First-principles data

silicon carbide (SiC) in P6_3mc, no. 186, Li interstitial at the C core of the vacancy-type Frank partial, 4H polytype, b = 1/4[0001], u = ⟨11-20⟩, stacking-fault plane (0001), lowest-energy core model found, linear defect density 1 per 12.3 Å | r²SCAN (remark: this method missed its lab check in Si) | defect–dislocation binding energy at midgap EF, q = 0 at the core and q = +1 in the bulk, positive for attraction: 1.72 eV | defect–dislocation binding energy for q = +1, positive for attraction: 1.27 eV
gallium(III) arsenide (GaAs) in F-43m, no. 216, O interstitial at the Ga core of the vacancy-type Frank partial, b = 1/3⟨111⟩, ξ = ⟨110⟩, SF plane (111), best core geometry from the search, supercell length 16.0 Å per defect along the line | dielectric-dependent r2SCAN hybrid on r2SCAN geometries (remark: the same calculation in r2SCAN missed its lab check in Si) | defect–dislocation binding energy for q = 0, positive for attraction: 1.50 eV
Si in Fd-3m, interstitial Mg at the 90° Shockley partial, Burgers vector 1/6⟨112⟩, line along ⟨110⟩, glide plane (111), core structure: glide set, with the single-period reconstruction, one defect per 15.4 Å of line | HSE06 on r2SCAN geometries (remark: the same calculation in r2SCAN missed its lab check; the clean core has a lower form, which was corrected for) | defect–dislocation binding energy at midgap EF, q = +1 at the core and q = +2 in the bulk, positive for attraction: 0.83 eV | defect–dislocation binding energy for q = +2, positive for attraction: 0.70 eV | defect–dislocation binding energy for q = +1, positive for attraction: 1.18 eV